DFT results

| formula | space group | case | functional | remark | change in the relaxed work of separation per Nb atom (its segregation energy from the crystal to the new surface, negative if it embrittles) [eV] | relative change in the relaxed work of separation (from the pure crystal's) [%] |
|---|---|---|---|---|---|---|
| Ir | Fm-3m | cleavage through a sheet of Nb on Ir sites in the (111) plane, 3.91 Nb per nm² or 1 per 4 primitive cells of the plane, neutral cell, cut between atomic planes 2.22 Å apart | r²SCAN+rVV10 on r²SCAN geometries | the same calculation in r2SCAN missed its lab check | 0.18 | 1.9 |